{"formula": "La5AuSn2", "sg": "Pbam, #55", "xc": "PET-MAD-S 1.6 (machine-learned potential)", "bulk modulus [GPa]": 49}
{"formula": "Y2Ni4ZnAs3", "sg": "C222, #21", "case": "Au_Ni defect (site 2 of 3), 1 in 12", "xc": "DFT (LDA)", "density of states within about 0.4 eV of the Fermi level [states/eV per atom]": 0.524}
{"formula": "La3CuSiS7", "sg": "P6_3, #173", "xc": "DFT-r2SCAN", "formation energy [eV/atom]": -1.93}
{"formula": "Fe4CoSi", "sg": "P4/mmm, #123", "case": "(101) surface plane, 10.6 Å film", "xc": "DFT-r2SCAN", "work function [eV]": 4.00}
{"formula": "Ga4NP2As", "sg": "Pm, #6", "case": "Ga_P (q = 0) defect (site 2 of 2), 32-atom cell, from the pure elements", "xc": "DFT-HSE06", "formation energy [eV]": 2.64}
{"formula": "CaZn3Ge2", "sg": "C2/m", "case": "(100) surface, 14.4 Å film", "xc": "HSE12s", "calculated band gap [eV]": 0.00}
{"formula": "Cs4Pb4I3Cl9", "sg": "Pm, #6", "xc": "PET-MAD-S 1.6 (machine-learned potential)", "formation energy [eV/atom]": -1.67}
{"formula": "Fe4Co", "sg": "Fmmm", "xc": "optB88-vdW", "density of states within about 0.2 eV of the Fermi level [states/eV per atom]": 0.988, "spin polarisation near the Fermi level [%]": 7.80, "largest spin moment on one atom [μB]": 2.402}
{"formula": "ordered Cd0.5Hg0.5Se", "sg": "P1, #1", "case": "Al_Hg defect (site 1 of 2), 1 in 8", "xc": "r²SCAN+rVV10", "substitution energy [eV]": -1.16}
{"formula": "Ta2Mo2C3", "sg": "C2/m, #12", "case": "(010) surface plane, 4.6 Å film", "xc": "DFT-r2SCAN", "surface energy [J/m2]": 3.17}
{"formula": "Ta2NbMoCo12", "sg": "C2, #5", "case": "V_Co (q = 0) defect (site 1 of 6), 32-atom cell", "xc": "DFT-PBEsol", "density of states within about 0.4 eV of the Fermi level [states/eV per atom]": 1.039}
{"formula": "Ba3Ta2O8", "sg": "R-3m", "xc": "HLE17", "calculated widest gap near the Fermi level [eV]": 5.612, "calculated gap between filled and empty levels [eV]": 5.612}
{"formula": "CsUAuTe3", "sg": "Cmcm, #63", "case": "(110) surface plane, 12.5 Å film", "xc": "DFT-PBEsol", "remark": "doubtful: the gap is so narrow that the bands may be crossed or inverted", "calculated band gap [eV]": 0.02}
{"formula": "MoReS3Se", "sg": "P2/m", "case": "sheet, 3 layers", "xc": "DFT (LDA)", "density of states within about 0.2 eV of the Fermi level [states/eV per atom]": 0.501}
{"formula": "ordered Al0.25Ga0.75O", "sg": "C2, #5", "xc": "r²SCAN0", "remark": "doubtful: it includes the strain energy of another functional's geometry", "energy of mixing from GaO and AlO in the Immm structure [meV/atom]": -28.91}
{"formula": "Co4Pd3Pt2Ni4", "sg": "Cm, #8", "xc": "PET-OMat-S (machine-learned potential)", "bulk modulus [GPa]": 176}